## perovskite SrTiO3 with 2 Ba for Sr and 2 Hf for Ti in 8 formula units, one quasi-random cell, stress-free, space group Cc, pseudocubic axes a ≤ b ≤ c
PBEsol on r²SCAN+rVV10 geometries results
remark: not checked against measurements
mean Born effective charge of Ba along a: 2.71 e
mean Born effective charge of Ba along b: 2.71 e
mean Born effective charge of Ba along c: 2.76 e
mean Born effective charge of Sr along a: 2.57 e
mean Born effective charge of Sr along b: 2.57 e
mean Born effective charge of Sr along c: 2.56 e